DFT results

Task: estimate the PBEsol+SOC result for the (101) surface plane of N2 Sb1 U2 [I4/mmm] (10.9 Å slab).
Answer: magnetization M 0.48 μB/atom

Q: What does PBEsol give for a (100)-oriented film of Y-Ag-Ga compound Y8Ag2Ga (thickness t ≈ 8 Å (ordered-cell indices), Cu substitution at the outermost Ag sites)?
A: The work function φ is 3.14 eV.